{"formula": "reaction Ru(C6H6)(chd)* + O* → Ru(cyclo[CH2CHCHCHCHCH])(C6H6)* + OH* on Ru(0001) precovered with 5.0 O per nm²", "case": "1.59 nm² cell, chd: 1,3-cyclohexadiene", "xc": "rev-vdW-DF2", "C-H bond length in the transition state (breaking bond) [Å]": 1.41, "TS H···O distance (bond formation) [Å]": 1.20, "modulus of the imaginary harmonic frequency of the transition structure on a rigid slab [cm⁻¹]": 1364, "q_Bader(ads) at the TS [e]": -0.07, "zero-point energy contribution to the forward activation barrier [eV]": -0.12}